Calculated properties

Crystal  Method  Remark  Ag_Rh–V_Rh pair migration barrier [eV]
Ag diffusion in the fcc Rh matrix, away from grain boundaries  DFT (r2SCAN)  this method missed its lab check  1.83